Simulation summary

evGW@r²SCAN run on MgSiPSb (I212121), cell parameters taken from MgSiPAs finished: computed band gap = 1.18 eV
DFT-PBEsol run on K2CaMgP2 (P-4m2) (remark: doubtful) finished: reciprocal of the direction-averaged inverse hole effective mass = 2.134 m_e
DFT (LDA) run on MgSnO2 (I4mm), -0.5% biaxial strain in the (100) plane finished: strain energy Es = 0.196 meV/atom, average of the two in-plane principal stresses (tension taken as positive) = -0.272 GPa
TASK run on Ga3AlAs2Sb2 (Cmm2) finished: reciprocal of the direction-averaged inverse hole effective mass = 0.146 m_e